First-principles data

amorphous InGaZnO4 of low density (4.75 g/cm³), Ga atom (bonded to 4 O at 1.81 to 1.89 Å) (the 2nd highest in coupling of 4 such), defect-free, quenched sample 8 by LAK on r2SCAN geometries (remark: such values missed their lab check; a learned potential made the glass) -> ⁷¹Ga NMR quadrupolar coupling parameter C_Q 13.5 MHz